orthorhombic K2P2Pd [#63] | hybrid DFT (HSE06) | theoretical least direct gap 1.88 eV | theoretical band gap with spin-orbit coupling 1.78 eV
rhombohedral Ba4CdO12Re2 [#160] | DFT (r2SCAN) | theoretical least direct gap 2.36 eV | theoretical band gap with spin-orbit coupling 2.31 eV
triclinic Cl8Co2KMg [#2] | r2SCAN+U+rVV10 | theoretical least direct gap 0.17 eV
triclinic FeO7P2Zn [#2] | hybrid DFT (HSE06) | theoretical least direct gap 3.91 eV
monoclinic Cs2MnNp2Se6 [#12] | hybrid DFT (HSE06) | theoretical least direct gap 1.88 eV
LiTlPuCl6 [P-31c] | hybrid DFT (HSE06) | theoretical least direct gap 2.00 eV
(NH4)3Zr2(SO4)F9·2H2O [C2/m] | hybrid DFT (HSE06) | theoretical least direct gap 6.35 eV | theoretical band gap with spin-orbit coupling 6.33 eV
CsPCl6 [R-3m] | hybrid DFT (HSE06) | theoretical least direct gap 2.86 eV | theoretical band gap with spin-orbit coupling 2.78 eV
monoclinic FMnO4S [#15] | hybrid DFT (HSE06) | theoretical least direct gap 1.76 eV
rhombohedral InPoSi [#166] | hybrid DFT (HSE06) | theoretical least direct gap 0.49 eV | theoretical band gap with spin-orbit coupling 0.00 eV
Rb2MgI2Cl2 [I4/mmm] | hybrid DFT (HSE06) | theoretical least direct gap 4.65 eV | theoretical band gap with spin-orbit coupling 4.31 eV | theoretical least direct gap with spin-orbit coupling 4.31 eV
tetragonal O3PbV [#99] | hybrid DFT (HSE06) | theoretical least direct gap 3.33 eV | theoretical band gap with spin-orbit coupling 3.12 eV
monoclinic C10H16Cl5Cu3N4Se2 [#15] | hybrid DFT (HSE06) | theoretical least direct gap 1.71 eV | theoretical band gap with spin-orbit coupling 1.65 eV
trigonal Pm6S14Si2Zn [#143] | hybrid DFT (HSE06) (remark: 4f levels left out) | theoretical least direct gap 2.89 eV
orthorhombic Ca3Ga4O9 [#35] | hybrid DFT (HSE06) | theoretical least direct gap 4.43 eV | theoretical band gap with spin-orbit coupling 4.43 eV
Rb2KIrCl6 [P-3m1] | r2SCAN+rVV10 | theoretical least direct gap 2.40 eV | theoretical band gap with spin-orbit coupling 2.19 eV